Simulation summary

Electrons in Sr2AlNbO6 in Fm-3m was studied in HSE06+SOC, where its Seebeck coefficient at 300 K and a carrier concentration of 1e+18 cm⁻³ equals -609 uV/K, its Seebeck coefficient at 300 K and a carrier concentration of 1e+19 cm⁻³ equals -413 uV/K, its Seebeck coefficient at 300 K and a carrier concentration of 1e+20 cm⁻³ equals -227 uV/K and its Seebeck coefficient at 300 K and a carrier concentration of 1e+21 cm⁻³ equals -96 uV/K.